Simulation summary

When a substitutional Hf impurity at the Li site (Hf(Li)) in ferroelectric LiTaO3 is calculated with DD-RSH-CAM, the zero-phonon line for hole capture in charge state +2 is 5.98 eV, the reorganization energy for hole capture by the q = +2 defect is 1.16 eV, the average phonon energy for hole capture in charge state +2 is 80 meV, the lower bound on the Huang–Rhys factor S for hole capture in charge state +2 is 14.5, the classical barrier for nonradiative hole capture in charge state +2 is 5.01 eV and the emission peak energy for radiative hole capture in charge state +2 is 4.82 eV.
When an O atom (bonded to 2 In and 2 Zn at 1.95 to 2.20 Å) in amorphous In-Ga-Zn oxide (In:Ga:Zn = 3:1:2) (defect-free, quenched sample 3) is calculated with HSE06 on r²SCAN geometries (remark: such values missed their lab check; a learned potential made the glass), the NQCC C_Q for ¹⁷O is -1.32 MHz.
When the gas-phase ligand exchange Ru(Me-amd)2(CO)2 + Al(CH3)3 → Ru(Me-amd)(CH3)(CO)2 + Al(Me-amd)(CH3)2 (Me-amd: N,N'-dimethylacetamidinate) is calculated with transition-state theory with Eckart tunneling on PBE0-D3(BJ)//ωB97X-D3(BJ) (remark: not checked against measurements; overstated, as the saddle lies below the reactants), the log10 rate constant (cm3 molecule-1 s-1, 100 °C, high-P limit) is -15.5, the log10 rate constant (cm3 molecule-1 s-1, 200 °C, high-P limit) is -15.8, the log10 rate constant (cm3 molecule-1 s-1, 300 °C, high-P limit) is -15.9 and the log10 rate constant (cm3 molecule-1 s-1, 400 °C, high-P limit) is -15.9.
We ran transition-state theory on optB88-vdW//r²SCAN+rVV10 on the reaction O-H* + Hf(OtBu)4 → O-Hf(OtBu)3* + tBuOH (Hf(OtBu)4 = tetrakis(tert-butoxo)hafnium) at a full inhibitor layer of butanethiol (bound by BuSH + OH* → C4H9S* + H2O; 3.3 per nm²), less one molecule per cell, on a-HfO2 slab with 6.7 surface OH per nm² (1.19 nm² surface unit cell, gas-phase pressure of 10 Pa) (remark: not checked against measurements; an unconfirmed saddle; crowded by its periodic images; one patch of a glass that a learned potential made; with estimated vibrations) and found that its Arrhenius parameter Ea for the rate constant from the adsorbed state at 250 °C is 0.32 eV and its log10(k/s⁻¹) from the adsorbed state at 250 °C is 7.3.
When an O atom (bonded to 3 In and 1 Ga; 3.26 Å from the defect) at an O vacancy holding two H (charge +2; as one H on metal and a hydroxyl; the missing O was bonded to 3 In; nearest metals In at 1.9 Å, In at 2.1 Å, In at 2.3 Å, In at 3.1 Å and Ga at 3.3 Å) in amorphous phase of In-Ga-Zn-O with 2:1:1 cation stoichiometry is calculated with HSE06 on r²SCAN geometries (remark: such values missed their lab check; a learned potential made the glass), the NQCC C_Q for ¹⁷O is -2.24 MHz.
When the reaction O-MoCl4* + H2O + H2O → O-MoCl3(OH)* + HCl + H2O (co-reactant's ligand exchange; following O-H* + MoCl5 → O-MoCl4* + HCl; the grafted Mo is bonded to one O of the surface) on α-cristobalite SiO2(101) with 4.9 single silanols per nm² (1.63 nm² cell) is calculated with r²SCAN+rVV10 (remark: not checked against measurements), the pre-reaction co-adsorption energy of both molecules, negative for binding is -1.52 eV, the reaction energy from separated reactants to separated products is 0.09 eV, the energy of reaction from isolated reactants to adsorbed products, before any product desorbs is -0.87 eV and the ΔE_des for release of both gas-phase products is 0.96 eV.
When an O atom (bonded to 1 Ga and 3 Zn; 3.50 Å from the defect) at an O vacancy (charge 0; the missing O was bonded to 2 In and 2 Zn; nearest metals In at 1.6 Å, Zn at 1.8 Å, Zn at 2.1 Å, In at 2.3 Å and Ga at 3.7 Å) in amorphous phase of In-Ga-Zn-O with 5:1:6 cation stoichiometry is calculated with DFT (r2SCAN) (remark: not checked against measurements; a learned potential made the glass; with the core hole its sign may differ), the ΔEB(O 1s, initial state) with respect to the pristine-film O average is 0.23 eV and the change in the atom's initial-state O 1s binding energy on introducing the defect is 0.08 eV.
When ion-pair production in the gas phase (e + HfI4 → HfI3⁺ + I⁻ + e) is calculated with r²SCAN-D4//ωB97X-D3(BJ) (remark: not checked against measurements), the minimum energy thermochemically required for the reaction at 0 K is 7.99 eV.
When the reaction CH3N* → CH3* + N* on Si-terminated C49-TiSi2(021) (axes a < c < b) is calculated with optB88-vdW//rev-vdW-DF2 (remark: not checked against measurements), the ΔE_rxn (species adsorbed separately) is -0.74 eV.
We ran HSE06 on r²SCAN+rVV10 geometries on an unsupported (100) nanosheet comprising 3 cationic layers of orthorhombic Pca21-ZrO2 (polar c axis, bare surfaces) (remark: not checked against measurements; the film left that phase as it relaxed, and what it became depends on the search) and found that its surface excess energy per unit area relative to the parent crystal, averaged over both sides is 1.287 J/m², its energy difference E − Em (m: bulk monoclinic P21/c phase) is 751.8 meV per cation and its absolute difference in E_vac between the top and bottom surfaces is 0.01 eV.
When an ordered monolayer of the alcohol C18H38O (R-OH → RO* + ½ H2, R = octadecyl) on bare Ru(0001) (3.97 molecules per nm², 1 per cell) is calculated with r²SCAN+rVV10 on rev-vdW-DF2 geometries (remark: this kind of calculation missed its lab check; such changes were mostly too negative), the change in work function after coating (Δφ) is -1.91 eV.
When gaseous MoCp(CO)2 (name: dicarbonyl(cyclopentadienyl)molybdenum) is calculated with ωB97X-D3(BJ), the Hirshfeld partial charge on molybdenum is 0.38 e, the net Hirshfeld charge on the C₅H₅ ligand is -0.06 e, the Hirshfeld partial charge on each coordinated CO is -0.16 e, the Hirshfeld spin on Mo is 0.73, the Hirshfeld spin density on the cyclopentadienyl ligand is 0.09 and the spin population of each coordinated CO from Hirshfeld analysis is 0.09.
We ran ωB97M-V//r²SCAN+rVV10 on PhSH adsorbed on Si(100)-(2×1), with one Cl on each dimer atom (adsorbed as the whole molecule, 0.85 per square nanometre) (remark: not checked against measurements) and found that its E_slab+ads − E_slab − E_ads,free is -0.42 eV.
We ran HSE06 on r²SCAN+rVV10 geometries on tetragonal (P42/nmc) ZrO2 with Y on 6.25% of the cation sites, compensating vacancies on 1.56% of the O sites and uncompensated vacancies on 3.12% of the O sites (stress-free, one quasi-random Zr30Y2O61 cell) (remark: the same calculation in r2SCAN+rVV10 missed its lab check) and found that its energy difference from the polar Pca2_1 phase, E − E(Pca2_1) is -8.5 meV per formula unit.
We ran HISS on N on O's site in amorphous InGaZnO4 of low density (4.75 g/cm³) (at an O site originally bonded to Ga at 1.84 Å, In at 2.04 Å, In at 2.11 Å, Fermi level at the conduction band minimum, against ½N2 and ½O2) (remark: a learned potential made the glass; not checked against measurements, and a related check on crystals missed; a single hole may be bound too weakly; one site in one model) and found that its energy of formation for charge state 0 is 4.84 eV.
We ran DFT (r2SCAN) on AlN (space group P6_3mc) (wurtzite, (10-11)[-12-10] shear, all other stress components relaxed) and found that its d(Al–N) of the most stretched bond at shear strain γ = 17.5% is 1.941 Å, its d(Al–N) of the most stretched bond at shear strain γ = 21% is 1.952 Å, its d(Al–N) of the most stretched bond at shear strain γ = 24.5% is 1.959 Å, its d(Al–N) of the most stretched bond at shear strain γ = 26.2% is 1.961 Å and its d(Al–N) of the most stretched bond at shear strain γ = 28% is 1.957 Å.
When the aqueous-phase hydrolysis of the Ge-Si linkage by water in the Ge(SiH3)F2-SiH3 cluster representing SiGe (+3 explicit H2O, pure H2O, direct, no adduct) is calculated with PBE0-D3(BJ)/SMD//B3LYP-D4 (remark: this method missed its lab check; the change with temperature is unreliable; ωB97M-V's barriers for Ge and SiGe are far above those from measured etch rates), the log10 of the pseudo-first-order Eyring rate constant per bond in s⁻¹ at 80 °C in pure water is -11.1 and the log10 of the pseudo-first-order Eyring rate constant per bond in s⁻¹ at 160 °C in pure water is -8.1.
When COOH(ads) → CO(ads) + OH(ads) on Mo5Si3(110) with Si termination is calculated with r²SCAN+rVV10//rev-vdW-DF2 (remark: the same calculation in rev-vdW-DF2 missed its lab check), the activation energy (Ea) relative to the adsorbed reactant state is 0.49 eV.
We ran scalar-relativistic Hartree-Fock on a pair of neutral O and Tl atoms in vacuum (most stable electronic state found, E = 0 for the dissociated atoms) (remark: not checked against measurements) and found that its energy relative to the separated atoms at R = 0.5 Å is 1017.3 eV, its energy relative to the separated atoms at R = 0.6 Å is 565.6 eV and its energy relative to the separated atoms at R = 0.7 Å is 329.1 eV.
We ran ωB97M-V//ωB97X-D3(BJ) (ωB97X-V for some structures) on the gas-phase oxidative addition Ru(PhEt) + NH3 → RuH(PhEt)(NH2) (PhEt: ethylbenzene) and found that its Eckart tunnelling factor for the highest-energy transition state of the triplet pathway at 100 °C is 2.4, its Eckart tunnelling factor for the highest-energy transition state of the triplet pathway at 200 °C is 1.7, its Eckart tunnelling factor for the highest-energy transition state of the triplet pathway at 300 °C is 1.5 and its Eckart tunnelling factor for the highest-energy transition state of the triplet pathway at 400 °C is 1.3.
We ran DFT (r2SCAN) on an O atom (neighbours In at 2.05 Å (which has 5 O), In at 2.11 Å (5 O), In at 2.14 Å (4 O); 3.02 Å from the defect) at an O vacancy (charge 0; the missing O was bonded to 1 In and 2 Ga; nearest metals In at 1.6 Å, Ga at 1.7 Å, Ga at 2.9 Å, In at 3.1 Å and Zn at 3.4 Å) in amorphous In-Ga-Zn oxide (In:Ga:Zn = 1:2:1) (remark: not checked against measurements; a learned potential made the glass; includes a lasting rearrangement of the glass; with the core hole its sign may differ) and found that its ΔEB(O 1s, initial state) with respect to the pristine-film O average is -0.70 eV and its change in the atom's initial-state O 1s binding energy on introducing the defect is -0.56 eV.
When the gas-phase electron-impact dissociative ionization e + PdOCl → PdCl⁺ + O + 2e is calculated with r²SCAN-D4//ωB97X-D3(BJ) (remark: not checked against measurements), the minimum energy thermochemically required for the reaction at 0 K is 12.79 eV.
We ran RPBE//rev-vdW-DF2 on the decomposition of adsorbed SiH3N(C(CH3)(NCH(CH3)2))(CH(CH3)2) to adsorbed N,N'-diisopropylacetamidinate and adsorbed SiH3 on the Ni termination of δ-Ni2Si(100) (indexed with b < a < c) (iPr-amd: N,N'-diisopropylacetamidinate) (remark: not checked against measurements) and found that its ΔE_rxn (species adsorbed separately) is -0.56 eV.
We ran r²SCAN+rVV10//rev-vdW-DF2 on the surface reaction SiFI_ads → SiI_ads + F_ads on CoSi(100), Co/Si termination (remark: the same calculation in rev-vdW-DF2 missed its lab check; the slab's lower magnetic state isn't used) and found that its activation energy (Ea) relative to the adsorbed reactant state is 0.81 eV.
We ran r²SCAN-D4/SMD//B3LYP-D4 on Si-C bond breaking in the Si(OH)3-CH2SiH3 model cluster for SiC or SiCO (etch species: HF2⁻, solvent: water) (plus 3 explicit H2O, etchant conc. 1 M, proceeding associatively) (remark: this method missed its lab check; the change with temperature is unreliable) and found that its log10 of the per-bond transition state theory rate in s⁻¹ at 80 °C in 1 M etchant is -7.8.
When interstitial F in amorphous In-Ga-Zn-O with an In:Ga:Zn atomic ratio of 3:1:1 (site where it relaxes to a fluoride ion in the -1 charge state, F coordinated to two In (2.20, 2.23 Å) and one Zn (2.25 Å), Fermi level at the CBM, referenced to ½F2) is calculated with DFT (r2SCAN) (remark: a learned potential made the glass; not checked against measurements; one site in one model), the energy of formation for charge state -1 is -2.72 eV.
When La4B4Cl5 (space group C2/m) (r2SCAN structure, axes b < c < a) is calculated with DFT (r2SCAN), the constant-mean-free-path ρλ (harmonic mean over the three principal axes) is 99.7 ×10⁻¹⁶ Ω m².
We ran B2GP-PLYP-D3(BJ)//ωB97X-D3(BJ) on gaseous WF2(NH2)⁺ (triplet, cation of: amidodifluorotungsten) (remark: the singlet is spin-contaminated, so the true gap may differ much; a ground state's spin is unsure) and found that its Eel(S = 0) − Eel(S = 1) is 0.07 eV.
We ran harmonic transition-state theory on RPBE//rev-vdW-DF2 on the dissociation of adsorbed HCl into adsorbed Cl and H on Mo(110) with 10.7 preadsorbed O atoms per nm² (A = 1.12 nm²) (remark: the layer has a lower arrangement that the search missed; any barrier to entering the layer is left out; the saddle is mainly another motion than the bond's breaking) and found that its log10 γ (reaction probability per gas-phase collision with the surface, no blocking by the layer, 300 °C) is -5.0.
We ran ωB97M-V//ωB97X-D3(BJ) on the gas-phase dissociation Ni(CO)2(SMe2) → Ni(CO)(SMe2) + CO (remark: not checked against measurements) and found that its bond dissociation energy at 0 K is 1.30 eV.
We ran DFT (r2SCAN) on Si at the Cu Σ3 (112)[1-10] symmetric tilt GB (fcc) (solute replacing Cu at the GB plane, 0.63 nm² of boundary per solute atom) (remark: this method missed its lab check) and found that its impurity segregation energy with respect to the substitutional position in bulk Cu (negative = attractive) is -0.05 eV.
When a substitutional B impurity at the P site (B(P)) in ZB InP (1×10²⁰ cm⁻³ of defects in the -2 charge state, neglecting phonon-carrier scattering) is calculated with HSE06 (partly with r²SCAN force constants) + T-matrix and Boltzmann transport (remark: the same calculation in r2SCAN missed its lab check on dopants that give free carriers; the defect's scattering is probably a little low), the mean phonon-defect scattering rate at 0.5 THz (force-constant perturbation only) is 0.0038 ns⁻¹, the mean phonon-defect scattering rate at 1 THz (force-constant perturbation only) is 0.13 ns⁻¹, the mean phonon-defect scattering rate at 1.5 THz (force-constant perturbation only) is 4.8 ns⁻¹, the mean phonon-defect scattering rate at 2 THz (force-constant perturbation only) is 36 ns⁻¹ and the mean phonon-defect scattering rate at 3 THz (force-constant perturbation only) is 40 ns⁻¹.